Simulation summary

The neutral S vacancy (next to 1 Nb and 2 Zr) in Zr₃NbS₈ (R3̄m, #166) (supercell of 24 atoms) was studied in GFN1-xTB (tight binding) (remark: doubtful: the cell, or its vacuum, may be too small for this result), where its density of states within about 0.4 eV of the Fermi level equals 0.797 states/eV per atom.